Computed values

With r²SCAN shifted to the HSE06 gap, we obtain for PuO₂(SO₄) in P2₁/c a threshold energy for direct absorption of 1 per micrometer of 3.21 eV, a calculated optical absorption onset relative to Eg of 0.02 eV, a threshold energy for direct absorption of 10 per micrometer of 3.47 eV, an absorption coefficient at 589 nm from direct transitions of 0.00 per μm and an ideal solar cell efficiency for a 0.5 μm thick absorber with direct absorption only of 2.8 %.